Simulation summary

Formula & Symmetry & Theory & Electronic DOS in a window of about ±0.2 eV centered on the Fermi energy [states/eV per atom] & Hill-averaged shear modulus G$_H$ [GPa] & Hill-averaged Young's modulus [GPa] & Stiffness matrix element C11 [GPa] & Stiffness matrix element C12 [GPa] & Stiffness matrix element C13 [GPa] \\
\hline
Hf$_2$V$_2$C$_3$N & R-3m, #166 & HSE06 & 0.168 & 206.1 & 498.6 & 556.1 & 158.5 & 151.0 \\